DD-PBE0 on HSE06 geometries predicts that Al_N in wurtzite aluminum nitride (charge +1, spin 3/2, about C3v symmetry, nucleus: Al with 4 Al at 2.37 to 2.39 Å, part of the defect and with the most spin) has an aluminum-27 nuclear quadrupole coupling eQV_zz/h of -3.98 MHz and a spin density integrated over the atom's Voronoi cell of 1.173 electrons. HSE gives V_Al-V_O in theta-alumina (charge 0, spin 1/2, on the Al site with 4 O at a mean 1.77 Å and the O site with 3 Al at a mean 1.83 Å, about Cs symmetry, nucleus: Al with 4 O at 1.73 to 1.80 Å, 3.37 Å from the atom with the most spin, mean of 2 alike) an aluminum-27 nuclear quadrupole coupling eQV_zz/h of 7.82 MHz, an asymmetry of the EFG tensor of 0.47 and a spin density integrated over the atom's Voronoi cell of 0.000 electrons.